DFT results

We ran rev-vdW-DF2 on Zn(C₂H₅)Cl(ads) on Ir(111) (remark: a bond is so stretched that an adsorbate may be little more than its pieces; some starts fell apart, so it may be short-lived) and found that its vibrational zero-point energy change accompanying adsorption is -0.01 eV, its adsorbate net charge from Bader charge analysis is 0.00 e, its work function shift on adsorption at 1 adsorbate per 1.03 nm² is -0.21 eV and its harmonic ν_max of the adsorbate is 3005 cm^-1.
When CH₃OH(ads) on Ru(101̄5) is calculated with rev-vdW-DF2, the vibrational zero-point energy change accompanying adsorption is 0.04 eV, the adsorbate net charge from Bader charge analysis is 0.02 e, the work function shift on adsorption at 1 adsorbate per 1.35 nm² is -0.41 eV and the harmonic ν_max of the adsorbate is 3299 cm^-1.
When SiH₃I(ads) on Cu(111) is calculated with rev-vdW-DF2, the vibrational zero-point energy change accompanying adsorption is -0.06 eV, the adsorbate net charge from Bader charge analysis is -0.12 e, the work function shift on adsorption at 1 adsorbate per 0.9 nm² is -0.36 eV and the harmonic ν_max of the adsorbate is 2136 cm^-1.
When Al(CH3CH(CH2)CH3)2I adsorbed on Al-terminated θ-CuAl2(001) is calculated with rev-vdW-DF2, the vibrational zero-point energy change accompanying adsorption is -0.02 eV, the adsorbate net charge from Bader charge analysis is -0.50 e, the work function shift on adsorption at 1 adsorbate per 1.83 nm² is 0.06 eV and the harmonic ν_max of the adsorbate is 2991 cm^-1.
When the CH₂CH₂CH₂CHCH ring adsorbed on Si/Ti-terminated Ti₅Si₃(0001) is calculated with rev-vdW-DF2 (remark: the program warned about an electronic state), the vibrational zero-point energy change accompanying adsorption is -0.04 eV, the adsorbate net charge from Bader charge analysis is -0.88 e, the work function shift on adsorption at 1 adsorbate per 1.44 nm² is -0.36 eV and the harmonic ν_max of the adsorbate is 2997 cm^-1.
We ran rev-vdW-DF2 on Ni(CH2CHCH2)2 adsorbed on Si-terminated NiSi2(111) and found that its vibrational zero-point energy change accompanying adsorption is 0.03 eV, its adsorbate net charge from Bader charge analysis is -1.21 e, its work function shift on adsorption at 1 adsorbate per 1.15 nm² is -0.55 eV and its harmonic ν_max of the adsorbate is 3102 cm^-1.
We ran rev-vdW-DF2 on Al(N(CH3)2)2(EtCp) adsorbed on Al/Ir-terminated IrAl(110) and found that its vibrational zero-point energy change accompanying adsorption is 0.01 eV, its adsorbate net charge from Bader charge analysis is -0.17 e, its work function shift on adsorption at 1 adsorbate per 1.79 nm² is -0.85 eV and its harmonic ν_max of the adsorbate is 3076 cm^-1.
We ran rev-vdW-DF2 on (CH₃)₂NNH₂(ads) on W(110) and found that its vibrational zero-point energy change accompanying adsorption is 0.06 eV, its adsorbate net charge from Bader charge analysis is 0.04 e, its work function shift on adsorption at 1 adsorbate per 1.14 nm² is -1.41 eV and its harmonic ν_max of the adsorbate is 3332 cm^-1.
When SiCl3N(CH3)2 adsorbed on Si-terminated CoSi2(111) is calculated with rev-vdW-DF2, the vibrational zero-point energy change accompanying adsorption is 0.02 eV, the adsorbate net charge from Bader charge analysis is -0.01 e, the work function shift on adsorption at 1 adsorbate per 1.12 nm² is -0.28 eV and the harmonic ν_max of the adsorbate is 3028 cm^-1.
We ran rev-vdW-DF2 on MoOF₂(ads) on Mo(111) and found that its vibrational zero-point energy change accompanying adsorption is 0.04 eV, its adsorbate net charge from Bader charge analysis is -1.53 e, its work function shift on adsorption at 1 adsorbate per 1.2 nm² is 0.41 eV and its harmonic ν_max of the adsorbate is 530 cm^-1.
We ran rev-vdW-DF2 on Al(CH3CH(CH2)CH3)2(iPr-amd) adsorbed on Al/Co-terminated CoAl(110) (iPr-amd: N,N'-diisopropylacetamidinate) and found that its vibrational zero-point energy change accompanying adsorption is -0.05 eV, its adsorbate net charge from Bader charge analysis is -0.25 e, its work function shift on adsorption at 1 adsorbate per 1.6 nm² is -1.38 eV and its harmonic ν_max of the adsorbate is 3098 cm^-1.
When cyclo[CH(CH3)CH2CH2CH2CH2] adsorbed on Si-terminated ZrSi2(021) (axes c < a < b) is calculated with rev-vdW-DF2, the vibrational zero-point energy change accompanying adsorption is -0.01 eV, the adsorbate net charge from Bader charge analysis is -0.08 e, the work function shift on adsorption at 1 adsorbate per 0.92 nm² is -0.32 eV and the harmonic ν_max of the adsorbate is 2992 cm^-1.
When MoO₂Cl bound to the silicon-terminated (101̄1) face of hexagonal-phase MoSi₂ is calculated with rev-vdW-DF2, the vibrational zero-point energy change accompanying adsorption is 0.04 eV, the adsorbate net charge from Bader charge analysis is -1.77 e, the work function shift on adsorption at 1 adsorbate per 1.07 nm² is 0.15 eV and the harmonic ν_max of the adsorbate is 622 cm^-1.
When CH3NCH2 adsorbed on Ni/Si-terminated NiSi(010) (axes b < a < c) is calculated with rev-vdW-DF2, the vibrational zero-point energy change accompanying adsorption is 0.08 eV, the adsorbate net charge from Bader charge analysis is -1.26 e, the work function shift on adsorption at 1 adsorbate per 1.16 nm² is -0.55 eV and the harmonic ν_max of the adsorbate is 3003 cm^-1.
We ran rev-vdW-DF2 on SiBr3I adsorbed on Si-terminated C54-TiSi2(111) and found that its vibrational zero-point energy change accompanying adsorption is 0.01 eV, its adsorbate net charge from Bader charge analysis is -0.09 e, its work function shift on adsorption at 1 adsorbate per 1.36 nm² is -0.15 eV and its harmonic ν_max of the adsorbate is 455 cm^-1.
When Ni(iPr-dad)2 adsorbed on Ni(111) (iPr-dad: 1,4-diisopropyl-1,4-diazabutadiene) is calculated with rev-vdW-DF2, the vibrational zero-point energy change accompanying adsorption is -0.11 eV, the adsorbate net charge from Bader charge analysis is -0.26 e, the work function shift on adsorption at 1 adsorbate per 1.32 nm² is -1.90 eV and the harmonic ν_max of the adsorbate is 3074 cm^-1.
When SiHF₃(ads) on Rh(211) is calculated with rev-vdW-DF2 (remark: some starts fell apart, so it may be short-lived), the vibrational zero-point energy change accompanying adsorption is 0.01 eV, the adsorbate net charge from Bader charge analysis is -0.05 e, the work function shift on adsorption at 1 adsorbate per 1.07 nm² is -0.58 eV and the harmonic ν_max of the adsorbate is 2292 cm^-1.
When surface-bound C₂H₄ on silicon-terminated TaSi₂(101̄2) is calculated with rev-vdW-DF2, the vibrational zero-point energy change accompanying adsorption is 0.04 eV, the adsorbate net charge from Bader charge analysis is -1.23 e, the work function shift on adsorption at 1 adsorbate per 1.53 nm² is -0.35 eV and the harmonic ν_max of the adsorbate is 2998 cm^-1.
When CH₃CH₂CH₂CH₃(ads) on Pt(111) is calculated with rev-vdW-DF2, the vibrational zero-point energy change accompanying adsorption is -0.05 eV, the adsorbate net charge from Bader charge analysis is 0.05 e, the work function shift on adsorption at 1 adsorbate per 1.29 nm² is -0.46 eV and the harmonic ν_max of the adsorbate is 3006 cm^-1.
We ran rev-vdW-DF2 on Al(N(CH3)2)(CH3)2 adsorbed on Al/Sc-terminated Al3Sc(111) and found that its vibrational zero-point energy change accompanying adsorption is 0.04 eV, its adsorbate net charge from Bader charge analysis is -0.43 e, its work function shift on adsorption at 1 adsorbate per 1.16 nm² is -0.47 eV and its harmonic ν_max of the adsorbate is 3001 cm^-1.
When AlCl adsorbed on Al-terminated Al3Ta(110) is calculated with rev-vdW-DF2 (remark: some starts fell apart, so it may be short-lived), the vibrational zero-point energy change accompanying adsorption is 0.04 eV, the work function shift on adsorption at 1 adsorbate per 1.4 nm² is 0.41 eV and the harmonic ν_max of the adsorbate is 508 cm^-1.
We ran rev-vdW-DF2 on AlHI₂ adsorbed on the Al/Rh termination of RhAl(110) (remark: a bond is so stretched that an adsorbate may be little more than its pieces; some starts fell apart, so it may be short-lived) and found that its vibrational zero-point energy change accompanying adsorption is 0.01 eV, its adsorbate net charge from Bader charge analysis is 0.44 e, its work function shift on adsorption at 1 adsorbate per 1.01 nm² is -0.23 eV and its harmonic ν_max of the adsorbate is 1885 cm^-1.
When CH₃NH₂ on N-terminated ε-TaN(101̄1) is calculated with rev-vdW-DF2, the vibrational zero-point energy change accompanying adsorption is 0.09 eV, the adsorbate net charge from Bader charge analysis is 0.06 e, the work function shift on adsorption at 1 adsorbate per 1.12 nm² is -0.84 eV and the harmonic ν_max of the adsorbate is 3386 cm^-1.
When adsorbed MoCl₅ on β-phase Mo₂N(001) with a mixed Mo–N termination is calculated with rev-vdW-DF2, the vibrational zero-point energy change accompanying adsorption is 0.04 eV, the adsorbate net charge from Bader charge analysis is -1.36 e, the work function shift on adsorption at 1 adsorbate per 1.08 nm² is 1.37 eV and the harmonic ν_max of the adsorbate is 333 cm^-1.
We ran rev-vdW-DF2 on CH3CH(CH3)OH adsorbed on Al-terminated Al3Ti(110) and found that its vibrational zero-point energy change accompanying adsorption is 0.03 eV, its adsorbate net charge from Bader charge analysis is -0.12 e, its work function shift on adsorption at 1 adsorbate per 1.4 nm² is -0.80 eV and its harmonic ν_max of the adsorbate is 3542 cm^-1.
When surface-bound CH₃Cl on silicon-terminated Mo₃Si(110) is calculated with rev-vdW-DF2, the vibrational zero-point energy change accompanying adsorption is 0.03 eV, the adsorbate net charge from Bader charge analysis is -0.01 e, the work function shift on adsorption at 1 adsorbate per 1.35 nm² is -0.46 eV and the harmonic ν_max of the adsorbate is 3089 cm^-1.
When SiI₃CH₂CHCH₂ on the silicon-terminated PtSi(011) surface, Miller index referred to axes b < a < c is calculated with rev-vdW-DF2, the vibrational zero-point energy change accompanying adsorption is 0.03 eV, the adsorbate net charge from Bader charge analysis is -1.04 e, the work function shift on adsorption at 1 adsorbate per 1.58 nm² is -0.45 eV and the harmonic ν_max of the adsorbate is 2984 cm^-1.
When Al(EtCp)Cl2 adsorbed on Al/Ni-terminated NiAl(110) is calculated with rev-vdW-DF2, the vibrational zero-point energy change accompanying adsorption is -0.03 eV, the adsorbate net charge from Bader charge analysis is -0.27 e, the work function shift on adsorption at 1 adsorbate per 1.64 nm² is -0.22 eV and the harmonic ν_max of the adsorbate is 3132 cm^-1.
We ran rev-vdW-DF2 on surface-bound MoCl₅ on silicon-terminated Mo₅Si₃(110) and found that its vibrational zero-point energy change accompanying adsorption is 0.04 eV, its adsorbate net charge from Bader charge analysis is -1.64 e, its work function shift on adsorption at 1 adsorbate per 1.01 nm² is 0.52 eV and its harmonic ν_max of the adsorbate is 341 cm^-1.
When SiF₂ adspecies on the Si termination of tetragonal WSi₂(112) is calculated with rev-vdW-DF2, the vibrational zero-point energy change accompanying adsorption is 0.06 eV, the adsorbate net charge from Bader charge analysis is -0.02 e, the work function shift on adsorption at 1 adsorbate per 1.24 nm² is 0.33 eV and the harmonic ν_max of the adsorbate is 840 cm^-1.
When AlBr2I adsorbed on Al-terminated γ-TiAl(110) is calculated with rev-vdW-DF2, the vibrational zero-point energy change accompanying adsorption is 0 eV, the adsorbate net charge from Bader charge analysis is -1.28 e, the work function shift on adsorption at 1 adsorbate per 1.37 nm² is 0.43 eV and the harmonic ν_max of the adsorbate is 292 cm^-1.